Simulation summary

At the SG4 level, Sc3C2 (space group R-3m, no. 166) (under 5 GPa pressure) shows a density of states within about 0.2 eV of the Fermi level of 0.429 states/eV per atom.

According to r²SCAN, Zr2MoSi2 (space group P4/mbm, no. 127) has a density of states within about 0.2 eV of the Fermi level of 0.340 states/eV per atom.